crystal  system  functional  remark  initial-state Ga 1s binding-energy shift (relative to its element's mean in the defect-free film) [eV]  initial-state Ga 1s binding-energy shift (relative to the same atom without the defect) [eV]
a-InGaZnO<sub>4</sub> obtained at a quenching rate of 270 K ps⁻¹  Ga atom (bonded to 5 O; 3.68 Å from the defect) at interstitial H (charge +1; as a hydroxyl; nearest metals Zn at 2.3 Å, In at 2.6 Å, Ga at 2.6 Å, Zn at 2.7 Å and In at 3.0 Å)  r2SCAN meta-GGA  not checked against measurements; a learned potential made the glass; without the cell's charged background, about 0.2 eV higher per unit of positive charge; with the core hole its sign may differ  -0.18  -0.07